According to PBE, AgPd₆AuSn₄ (C2/m, #12) has a density of electronic states g(E) within roughly 0.4 eV on either side of the Fermi level of 0.332 states/eV per atom.

At the PBE level, NaLiSn4O6 (P-3m1) shows a density of electronic states g(E) within roughly 0.4 eV on either side of the Fermi level of 0.255 states/eV per atom.